Compound; Space group; Method; Remark; Effective mass of electrons [m_0]
As2S2Se; R-3m; r2SCAN+D3(BJ); doubtful; 0.19
Ca₄BiTe₂Cl; I4/mmm; DFT (PBEsol); doubtful; 0.36
Ga₃Al₂AsP₄; Imm2; DFT (PBEsol); doubtful; 0.35
K₂Li₂Cd₂Se₃S; C2; DFT (PBEsol); -; 0.19
Cs2NaAlBr3F3; Fmm2; MS0; -; 0.49
Hf2N2AtBr; C2/c; optB88-vdW; -; 0.46
Ca₂AlNbO₆; Fm-3m; r2SCAN+D3(BJ)-ATM; -; 0.86
AgZn₂AlS₄; I-42m; HSE06 hybrid DFT; -; 0.22
In2Ga3BN6; Pmm2; optB88-vdW; -; 0.10
MgCd₄S₂Se₃; R3m; DFT (PBEsol); -; 0.10
AgHg2ScSe4; I-42m; r2SCAN meta-GGA; -; 0.21
CsRbH₂S₂; Pm; EV93; -; 0.47
Cs₂HfF₆; Fm-3m; r2SCAN meta-GGA; -; 0.49
MgHgS₂; R3m; DFT (PBEsol); -; 0.10
Zn₆GeO₈; Fm-3m; DFT (PBEsol); -; 0.22
TaAlSeCl₄; C2; DFT (PBEsol); -; 2.03